monoclinic HfO2, N_{i}-N_{i} associate, charge +2, at a 3-fold site of O, C1 symmetry, atom: one of the defect's two N, with 1 N, 1 O and 2 Hf as neighbours by r2SCAN meta-GGA -> Einstein wavenumber ν̃_E in the stiffest direction with the remaining atoms held fixed 1266 cm-1, middle principal Einstein frequency of the atom with the rest of the lattice held fixed 923 cm-1, Einstein wavenumber along the softest principal axis (all other atoms fixed) 497 cm-1
quartz (SiO2) [P3221, No. 154], F_{i}-B_{Si} associate, charge -1, C1 symmetry, atom: the defect's B, with 3 O as neighbours by r2SCAN meta-GGA -> Einstein wavenumber ν̃_E in the stiffest direction with the remaining atoms held fixed 1136 cm-1, middle principal Einstein frequency of the atom with the rest of the lattice held fixed 1124 cm-1, Einstein wavenumber along the softest principal axis (all other atoms fixed) 556 cm-1
wurtzite GaN [P63mc], F on N's site next to F on N's site, charge +2, C1 symmetry, atom: the defect's F with the longer distance to its nearest Ga, with 3 Ga and 1 F as neighbours by r2SCAN meta-GGA -> Einstein wavenumber ν̃_E in the stiffest direction with the remaining atoms held fixed 332 cm-1, middle principal Einstein frequency of the atom with the rest of the lattice held fixed 257 cm-1, Einstein wavenumber along the softest principal axis (all other atoms fixed) 227 cm-1
monoclinic ZrO2, H_{i}-Al_{Zr} associate, charge 0, C1 symmetry, atom: the defect's H, with 1 O as neighbours by r2SCAN meta-GGA -> Einstein wavenumber ν̃_E in the stiffest direction with the remaining atoms held fixed 3543 cm-1, middle principal Einstein frequency of the atom with the rest of the lattice held fixed 938 cm-1, Einstein wavenumber along the softest principal axis (all other atoms fixed) 515 cm-1
sinoite (Si2N2O), point defect F_{O}, charge +1, Cs symmetry, atom: the defect's F, with 2 Si as neighbours by PBEsol at r²SCAN's lattice -> Einstein wavenumber ν̃_E in the stiffest direction with the remaining atoms held fixed 459 cm-1
α-Al2O3 [R-3c], C on O's site next to Si on Al's site, charge -1, C1 symmetry, atom: the defect's C, with 1 Si and 3 Al as neighbours by r2SCAN meta-GGA -> Einstein wavenumber ν̃_E in the stiffest direction with the remaining atoms held fixed 1045 cm-1, middle principal Einstein frequency of the atom with the rest of the lattice held fixed 876 cm-1, Einstein wavenumber along the softest principal axis (all other atoms fixed) 620 cm-1
beta-Si3N4 [P63/m], Si on N's site, charge +2, C1 but nearly C3 symmetry, atom: the defect's Si, with 1 N and 3 Si as neighbours by r2SCAN meta-GGA -> Einstein wavenumber ν̃_E in the stiffest direction with the remaining atoms held fixed 479 cm-1, middle principal Einstein frequency of the atom with the rest of the lattice held fixed 435 cm-1, Einstein wavenumber along the softest principal axis (all other atoms fixed) 378 cm-1
C [Fd-3m], N on C's site next to S on C's site, charge +1, C3v symmetry, atom: the defect's N, with 3 C as neighbours by HSE06 at r²SCAN's lattice -> Einstein wavenumber ν̃_E in the stiffest direction with the remaining atoms held fixed 1046 cm-1
4H-SiC [P63mc, No. 186], F_{C}-B_{C} associate, 4H polytype, charge +2, Cs symmetry, atom: the defect's B, with 4 Si as neighbours by r2SCAN meta-GGA -> Einstein wavenumber ν̃_E in the stiffest direction with the remaining atoms held fixed 892 cm-1, middle principal Einstein frequency of the atom with the rest of the lattice held fixed 830 cm-1, Einstein wavenumber along the softest principal axis (all other atoms fixed) 679 cm-1
β-Ga2O3, O_{i}-O_{i} associate, charge +2, at a 3-fold site of O, C1 symmetry, atom: the other of the defect's two O, with 2 O as neighbours by r2SCAN meta-GGA -> Einstein wavenumber ν̃_E in the stiffest direction with the remaining atoms held fixed 745 cm-1, middle principal Einstein frequency of the atom with the rest of the lattice held fixed 564 cm-1, Einstein wavenumber along the softest principal axis (all other atoms fixed) 361 cm-1
diamond cubic Si [Fd-3m, No. 227], Sb_{Si}-S_{Si} associate, charge 0, C3v symmetry, atom: the defect's S, with 3 Si as neighbours by HSE06 at r²SCAN's lattice -> highest Einstein-mode wavenumber (one atom free, all others fixed, 64-site cell) 271 cm-1
ordered Hf0.5Zr0.5O2 [Pc, No. 7], point defect F_{O}, polar orthorhombic phase, Hf and Zr in alternate (001) planes, charge +1, at a 3-fold site of O, C1 symmetry, atom: the defect's F, with 2 Hf, 1 Zr and 2 O as neighbours by HSE06 at r²SCAN's lattice -> Einstein wavenumber ν̃_E in the stiffest direction with the remaining atoms held fixed 426 cm-1